Simulation summary

crystal & symmetry & system & method & remark & result \\
\hline
perovskite KTaO3 & - & stress-free, space group Pm-3m, pseudocubic axes a ≤ b ≤ c & PBEsol on r2SCAN+rVV10 geometries & this method missed its lab check & aa component of the electronic dielectric tensor 5.46; high-frequency relative permittivity ε∞ in the b direction 5.46; optical permittivity ε∞ along c 5.46 \\
lone molybdenum atom on a free-standing one-layer 1H-MoSe2 membrane with one missing Se atom in the top face & - & - & rev-vdW-DF2 on r2SCAN+rVV10 geometries & not checked against measurements; the top is a crossing of two electronic states; from below, a trap on the path costs more to leave; assumes that the spin changes freely; this method shows no barrier at that structure & crossing barrier from the lower face to the upper face, with the landed adatom as initial state -0.02 eV \\
In-Ga-Zn oxide (amorphous, 2:2:1 metal atomic ratio) & - & O atom (bonded to 2 In and 1 Ga at 1.85 to 2.15 Å), no defects, quench #6 & HSE06 on r2SCAN geometries & such values missed their lab check; a learned potential made the glass & ¹⁷O QCC (C_Q) 3.05 MHz \\
Re(0001) with adsorbed NH3 and no other surface species or termination layer & - & associative (non-dissociative) adsorption at 0.95 nm⁻² & RPBE & - & shortest bond length between an N atom of the adsorbate and an Re atom of the surface 2.32 Å \\
vapor-phase elimination of atomic O from HCOCl to give CHCl & - & - & CCSD(T)//ωB97X-D3(BJ) & not checked against measurements; a ground state's spin is unsure; spin-contaminated & bond strength (BDE, 0 K) 7.70 eV \\
gas-phase dissociative electron attachment e⁻ + n-C6H14 → CH3CH2CH2CH2CH2⁻ + CH3 & - & parent molecule: hexane & r2SCAN-D4//ωB97X-D3(BJ) & not checked against measurements & thermochemical onset at 0 K 3.60 eV \\
NH2 adsorbed on α-cristobalite SiO2(101) with 2.4 OSiMe3 and 2.4 OH per nm² & - & coverage 0.61 per nm², intact & RPBE-D3//r2SCAN+rVV10 & not checked against measurements; one of several forms of this termination; at best metastable, as a reacted form is lower in r2SCAN+rVV10 & adsorption energy, defined as E(adsorbate/surface) − E(surface) − E(free adsorbate) -0.52 eV \\
H-saturated 4H-SiC(000-1) & - & reaction H* + H* → H2(g) (recombinative desorption) at two neighbouring top atoms (C-H and C-H), surface cell area 0.98 nm² & rev-vdW-DF2//r2SCAN+rVV10 & not checked against measurements; its electronic state is in doubt & ΔE_rxn (adsorbed products, before desorption) 4.11 eV; desorption energy of the gaseous product 0.07 eV \\
diffusion of the Ni self-interstitial along the (011) twin boundary in MnP-type NiSi & - & - & DFT-PBEsol & not checked against measurements & E_seg relative to the same defect in bulk NiSi (negative = bound) -0.16 eV \\
cubic gallium(III) arsenide & F-43m, No. 216 & sulfur replacing arsenic at the gallium core of the Lomer edge dislocation, Burgers vector 1/2⟨110⟩, line along ⟨110⟩, glide plane (001), core structure: 5/7 ring, one defect per 16.0 Å of line & DFT-r2SCAN & this method missed its lab check in Si; includes the potential of a charged line, which depends on the cell; the crystal between the cell's cores is strongly sheared & defect–dislocation interaction energy, attraction counted as positive, Fermi energy 0.24 eV above the valence band edge 1.07 eV; defect–dislocation interaction energy, attraction counted as positive, Fermi energy 0.37 eV above the valence band edge 1.07 eV \\
substitutional Si on the Al site at the 180° domain wall lying in the (10-10) plane of wurtzite AlN & - & IDB* in the zigzag orientation, +4% equibiaxial strain transverse to the polarization, +1 charge state, 94 Å² of boundary per defect & r2SCAN+rVV10 & - & distance from Si to its nearest bonded neighbour at the lowest-energy domain-wall site 1.78 Å; q_Bader(Si) at the most stable domain-wall site 3.13 e; shortest bond distance around Si in the more stable domain 1.78 Å; Bader charge on Si in the energetically favored domain 3.12 e \\
bare Si(100) in the p(2×2) buckled-dimer reconstruction & - & surface Si atom (bonded to 3 Si, and to Ga of the adsorbate; 0.4 Å below the adsorbate-free surface's top heavy atom) beside intact adsorbed GaCl3, adsorbate coverage of 0.85 per nm² & HSE06 ΔSCF on r2SCAN+rVV10 geometries & its lab check passed, but had no case like this; partly dissociated, with a bond stretched by over 18%; at best metastable, as a reacted form is lower & EB(Si 2p3/2) (adsorbate-free surface E_vac = 0, calibrated to one experimental line) 104.89 eV; Si 2p3/2 core-level shift with respect to the substrate line 0.60 eV \\
reaction HN(CH3)2* → N(CH3)2* + H* on Si-terminated tetragonal MoSi2(112) precovered with 2.4 N(CH3)2 per nm² & - & 1.24 nm² surface supercell & harmonic transition-state theory on r2SCAN+rVV10//rev-vdW-DF2 & the same calculation in rev-vdW-DF2 missed its lab check on clean surfaces' barriers & log10 of the forward rate constant in s⁻¹ at 200 °C 2.5; log10 of the forward rate constant in s⁻¹ at 300 °C 4.3; log10 of the forward rate constant in s⁻¹ at 400 °C 5.6; log10 of the site-normalized backward rate constant in s⁻¹ at unit coverages, 300 °C 2.1 \\
2H-WS2 (P63/mmc) with a substitutional Br_S density of 5.7×10²⁰ cm⁻³ (1.56% of the S sublattice) & - & layered crystal in bulk form, neutral dopant superlattice, r2SCAN+rVV10 cell parameters of the undoped host, SOC excluded & r2SCAN on r2SCAN+rVV10 geometries & the same calculation in HSE06 missed its lab check; the sampled k-points may miss some valleys & optical mass of the pristine host at the same free-electron density with compensating jellium 0.602 m0; unscreened plasma energy Ep of the undoped host with an equal conduction-electron density on a uniform positive background 1.15 eV \\
reaction Ru(EtCp)(dmpd)* → Ru(cyclo[C(CH2CH2)CHCHCHCH])(dmpd)* + H* on Ru(10-11) & - & dmpd: 2,4-dimethylpentadienyl & RPBE//rev-vdW-DF2 & this method puts whole depositions too far uphill & surface reaction energy ΔE, each adsorbate in its own cell -2.30 eV \\
In-Ga-Zn oxide (amorphous, 5:1:6 metal atomic ratio) & - & In atom (bonded to 6 O; 3.61 Å from the defect) at an O vacancy (charge +2; the missing O was bonded to 4 In; nearest metals In at 1.8 Å, In at 2.2 Å, In at 2.2 Å, In at 2.8 Å and In at 3.6 Å) & LAK on r2SCAN geometries & such values missed their lab check, which had only other elements; a learned potential made the glass; includes a lasting rearrangement of the glass & QCC C_Q for In-115 250 MHz \\
bare Cu(111) versus amorphous Al2O3 with 7.2 OH per nm² & - & initial uptake of HfCl4 after the inhibitor pyridine (100 Pa; a layer with a one-molecule gap in each cell wherever it stays), precursor at 10 Pa & transition-state theory on r2SCAN+rVV10 (no better than guessing on published processes) & this method missed its lab check on sticking probabilities; first steps on ideal surfaces, not a film's selectivity; one patch of a glass that a learned potential made; the limits are for a further step that takes 1 s or no time; the slab has a lower form; this approach missed its lab check on selectivity; uptake on Al2O3 may be too high; uptake on Cu(111) is rough & lower limit of the common logarithm of the Cu(111)-to-Al2O3 uptake-rate ratio at 150 °C -7.9; lower limit of the common logarithm of the Cu(111)-to-Al2O3 uptake-rate ratio at 250 °C -9.4; lower limit of the common logarithm of the Cu(111)-to-Al2O3 uptake-rate ratio at 350 °C -7.2; upper limit of log10(R_Cu(111)/R_Al2O3) for uptake at 150 °C 0.0; upper limit of log10(R_Cu(111)/R_Al2O3) for uptake at 250 °C 0.0; upper limit of log10(R_Cu(111)/R_Al2O3) for uptake at 350 °C 0.0 \\
zincblende Si0.5Ge0.5 & - & Zr_i diffusion, an ordered alloy, path: the lowest for long-range travel, charge +1 & DFT-PBEsol & a change of spin could lower the barrier; not checked against measurements & migration energy 2.29 eV; activation volume for migration (positive when the barrier increases with pressure) 10.1 Å3; rate of change of the diffusion barrier with equibiaxial tensile strain in the (001) plane, lowest value over orientations -71 meV/%; strain derivative of the migration barrier for biaxial strain in the (001) plane (tensile positive), maximum over orientations -49 meV/%; lowest (signed) strain coefficient of the migration energy among orientations, under uniaxial tension along [110] -76 meV/%; highest change in migration barrier per unit tensile strain over all orientations, uniaxial stress along [110] 29 meV/% \\
hydroxylated monoclinic HfO2 (-111) facet with 2.3 terminal OH and 2.3 μ-OH groups per nm² & - & surface Hf atom (bonded to 6 O, and to N of the adsorbate; 1.6 Å below the adsorbate-free surface's top heavy atom) beside the adsorbed product of the step O-H* + SiMe2(NMe2)2 → O-SiMe2(NMe2)* + HNMe2, adsorbate coverage of 0.76 per nm² & r2SCAN ΔSCF on r2SCAN+rVV10 geometries & its lab check passed, but had no case like this; its calibration, in a metal, may not carry over; the product may have lower forms; less sure for a transition metal in a compound & EB(Hf 4f7/2) (adsorbate-free surface E_vac = 0, calibrated to one experimental line) 21.52 eV \\
In-Ga-Zn oxide (amorphous, 4:1:1 metal atomic ratio) & - & O atom (bonded to 3 In and 1 Zn at 2.06 to 2.31 Å), no defects, quench #1 & LAK on r2SCAN geometries & such values missed their lab check; a learned potential made the glass & ¹⁷O QCC (C_Q) 2.81 MHz \\
amorphous In-Ga-Zn oxide (In:Ga:Zn = 3:1:2) & - & O atom (bonded to 3 In; 2.94 Å from the defect) at interstitial H (charge +1; as a hydroxyl; nearest metals In at 2.6 Å, In at 2.7 Å, Ga at 2.9 Å, In at 3.0 Å and Ga at 3.1 Å) & DFT-r2SCAN & not checked against measurements; a learned potential made the glass; without the cell's charged background, about 0.2 eV higher per unit of positive charge; with the core hole its sign may differ & initial-state O 1s core-level binding energy shift relative to the O average in the defect-free film -0.04 eV; initial-state O 1s core-level shift (CLS) from the same atom's binding energy in the pristine structure 0.04 eV \\
amorphous Ga-Zn oxide (Ga:Zn = 5:1) & - & O atom (of a hydroxyl; neighbours Ga at 1.82 Å (which has 4 O), Ga at 1.97 Å (6 O); H at 0.979 Å; 0.98 Å from the defect) at interstitial H (charge +1; as a hydroxyl; nearest metals Ga at 2.3 Å, Ga at 2.4 Å, Ga at 2.5 Å, Ga at 2.5 Å and Ga at 3.1 Å) & DFT-r2SCAN & not checked against measurements; a learned potential made the glass; without the cell's charged background, about 0.2 eV higher per unit of positive charge; with the core hole its sign may differ & initial-state O 1s core-level binding energy shift relative to the O average in the defect-free film 0.57 eV; initial-state O 1s core-level shift (CLS) from the same atom's binding energy in the pristine structure 1.00 eV \\
amorphous InGaZnO4 with a low mass density of 5.24 g cm⁻³ & - & In atom (bonded to 6 O at 2.07 to 2.65 Å), no defects, quench #6 & LAK on r2SCAN geometries & such values missed their lab check, which had only other elements; a learned potential made the glass & QCC C_Q for In-115 294 MHz \\
gas-phase ion-pair formation e⁻ + NEtMe → CH3NCHCH3⁺ + H⁻ + e⁻ & - & parent molecule: ethylmethylaminyl radical & ωB97M-V//ωB97X-D3(BJ) & not checked against measurements & thermochemical onset at 0 K 9.18 eV \\